DFT results

baddeleyite (zirconium dioxide), Sc substituting for Zr, in the q = -1 charge state by r2SCAN → Zr Bader charge (one atom, 3.5 Å from the defect center) 2.66 e, Zr Bader charge (one atom, 3.6 Å from the defect center) 2.65 e, O Bader charge (one atom, 3.6 Å from the defect center) -1.30 e, Zr Bader charge (one atom, 3.9 Å from the defect center) 2.65 e